copper zinc iodide (Cu<sub>2</sub>ZnI<sub>4</sub>) (space group I-42m), (101) surface, 15.9 Å thick by r²SCAN → ionisation energy 5.4 eV
potassium vanadium selenide (KVSe<sub>2</sub>) (space group P6<sub>3</sub>/mmc), (11-20) surface, 6.9 Å thick by r²SCAN (remark: doubtful: the cells may differ in a second way, such as a distortion that only some of them made, so their differences needn't come from the stated change) → ionisation energy 3.1 eV
Cd<sub>3</sub>SSe<sub>2</sub>(10-10) slab (space group P6<sub>3</sub>mc), 11.0 Å thick by HSEsol → ionisation energy 6.3 eV
PbAt<sub>2</sub> (space group R-3m), sheet, 2-layer slab by PBEsol → ionisation energy 5.8 eV
bismuth selenide (BiSe<sub>2</sub>) (space group C2/m), sheet, number of layers: 1 by r²SCAN+D3(BJ) → ionisation energy 5.6 eV
CsAuTeSe<sub>2</sub>(001) slab (space group C2/c), 10.9 Å thick by PBEsol+D3 → ionisation energy 4.8 eV
potassium sodium vanadium oxide (KNa<sub>2</sub>VO<sub>4</sub>) (space group I-42m), (100) surface, 5.7 Å thick by PBEsol → ionisation energy 5.8 eV
SrSbAsO<sub>6</sub>(11-20) slab (space group P312), 5.1 Å thick by HSEsol → ionisation energy 7.5 eV
pseudobrookite Sc<sub>2</sub>TiO<sub>5</sub>(001) slab, 15.0 Å thick by LDA → ionisation energy 7.5 eV
Ti<sub>2</sub>N<sub>2</sub>S(010) slab (space group Cmc2<sub>1</sub>), 11.8 Å thick by PBEsol → ionisation energy 5.4 eV
Na2ThF6 (space group P321), (10-10) surface, 20.7 Å film by OFR2 → ionisation energy 7.7 eV
CaMgSbI (space group R-3m), sheet, 2-layer slab by rVV10 → ionisation energy 5.3 eV
CuC<sub>2</sub>NH<sub>2</sub>Br, Te atom occupying a Br lattice site in a sheet, 16.7% Te-doped by HISS → ionisation energy 5.3 eV
indium tin sulfide (In<sub>2</sub>SnS) (space group I-42d), (110) surface, 4.4 Å thick by MS0 → ionisation energy 4.8 eV
barium yttrium nickel oxide (BaY<sub>2</sub>NiO<sub>5</sub>) (space group Immm), (100) surface, 3.7 Å thick by PBEsol (remark: not the ground state) → ionisation energy 3.6 eV
Pd2GeO6, sheet by r²SCAN → ionisation energy 8.3 eV
tetragonal scheelite LuNbO<sub>4</sub>(001) slab, 8.1 Å thick by r²SCAN → ionisation energy 7.7 eV
AgInSeTe(11-20) slab (space group R3m), 6.7 Å thick by LDA → ionisation energy 5.3 eV
Ga3NPSb (space group Cm), (010) surface, 3.7 Å film by PBEsol → ionisation energy 5.4 eV
BiSb<sub>2</sub>GaTe<sub>6</sub> (space group Cm), sheet, number of layers: 1 by rVV10 → ionisation energy 5.1 eV
hexagonal Be<sub>3</sub>N<sub>2</sub>(10-10) slab, 4.9 Å thick by r²SCAN+D3(BJ)-ATM → ionisation energy 5.2 eV
zirconium molybdenum selenide (ZrMoSe<sub>4</sub>) (space group Cm), sheet, 2-layer slab by optPBE-vdW (remark: doubtful) → ionisation energy 6.0 eV
Tl<sub>2</sub>S<sub>2</sub>Te(110) slab (space group Cmc2<sub>1</sub>), 11.9 Å thick by PBEsol → ionisation energy 4.6 eV
Mg<sub>2</sub>STe(110) slab (space group I-42d), 6.4 Å thick by PBEsol → ionisation energy 5.7 eV